Computed values

methylated a-SiO2 (SiOCH model) with 2.8 Si-CH3 and 1.4 OH per nm², reaction O-H* + MoO2Cl2 → O-MoO2Cl* + HCl at a full inhibitor layer of butylphosphonic acid (bound by BuPO3H2 + OH* → PC4H10O3* + H2O; 0.7 per nm²), supercell area of 1.45 nm²
functional: optB88-vdW//r2SCAN+rVV10
remark: not checked against measurements; an unconfirmed saddle; one patch of a glass that a learned potential made; the slab may have a lower form
transition-state energy relative to the separated reactants: 0.50 eV
ETS − EIS, with the adsorbed state as initial state (IS): 1.48 eV